Computed values

Formula  Space group  Case  Method  Work function [eV]
tetragonal Sr5Tl3  I4/mcm, tetragonal  (001) slab  r²SCAN+rVV10  3.0
tetragonal Pd5Ag2Sb  I4/mmm, tetragonal  (112) slab  r²SCAN  4.5